Compound  System  Method  Remark  Thermodynamic charge-state transition energy (0/-1) from the valence band top of In$_{0.5}$Ga$_{0.5}$As [eV]
As dangling bond (back-bonded to two Ga and one In) with added F near the Al$_2$O$_3$/In$_{0.5}$Ga$_{0.5}$As(110) interface  0.6 Å into the In$_{0.5}$Ga$_{0.5}$As from interface 1, its upper (110) face against Al$_2$O$_3$  HSE06 hybrid DFT  one site in one model; a metastable level; a lower structure may be missing; the passivant doesn't stay bonded at the defect; the defect moves or rebonds away from this site; this method missed its lab check  0.16